First-principles data

CuScS2 in No. 156 by an optimally tuned hybrid (PBE-based) → tuned fraction of short-range exact exchange 29.0 %, Wannier spread Ω of the orbital used for tuning 2.20 Å²
LiZrPtTl in No. 216 by r2SCAN+rVV10 → magnetic moment 0.00 Bohr magnetons per atom
Zr2BS MAX phase by DFT (PBEsol) → room-temperature resistivity 31.7 μΩ·cm
LaGeI in No. 164 by r2SCAN+rVV10 → ΔHf -1.29 eV per atom
LiYW2O8 in I-4 by r2SCAN meta-GGA → mass per unit volume 6.72 g/cm3, formation energy with respect to competing phases 22 meV atom⁻¹, crystal binding energy relative to isolated atoms 6.42 eV per atom [measured: LiYW2O8 (wolframite type, P2/c): density = 6.73 g/cm³ (single crystal)]
NaMnFeAs2 in I-4m2 by r2SCAN meta-GGA → ΔHf -0.41 eV per atom
Tl2BaTe2 in No. 164, element: Ba by PET-MAD, harmonic (on a structure that the potential relaxed and DFT didn't) → MLIP-predicted lowest ω_opt(Γ) (< 0 if imaginary) 32 cm⁻¹, MLIP highest zone-center phonon frequency without the non-analytical correction 115 cm⁻¹, lowest phonon frequency at cell-doubling wavevectors from a machine-learning potential (negative if imaginary) 12 cm⁻¹, largest imaginary phonon frequency from a machine-learning potential (given as negative, 0 if none) 0 cm⁻¹, upper limit of the phonon spectrum predicted by an ML potential 138 cm⁻¹, first moment of the normalised phonon DOS from a machine-learned potential 66 cm⁻¹
Pd2TeI2 in No. 187 by DFT (PBE) → calculated electronic band gap 0.00 eV